Computed values

## LaRu2As2 (#139)
DFT (PBE) results
density of states within about 0.2 eV of the Fermi level: 0.530 states/eV per atom